Computed values

Within LAK on r2SCAN geometries, an O atom (bonded to 2 In and 2 Ga; 3.42 Å from the defect) at an O vacancy (charge +2; the missing O was bonded to 3 In and 1 Ga; nearest metals In at 2.2 Å, Ga at 2.2 Å, In at 2.3 Å, In at 2.5 Å and In at 3.3 Å) in amorphous In-Ga oxide (In:Ga = 3:1) (remark: such values missed their lab check; a learned potential made the glass; the structure isn't a minimum in HSE06) is found to have a ¹⁷O QCC (C_Q) of -1.01 MHz.